Task: estimate the GGA-PBE result for the ZnYAsO (100) surface (P4/nmm, tetragonal) (4.0 Å thick film).
Answer: electron affinity 3.21 eV

Task: estimate the r²SCAN result for the (0001) surface of Sc2O3 (R-3c) (7.2 Å film).
Answer: electron affinity 3.32 eV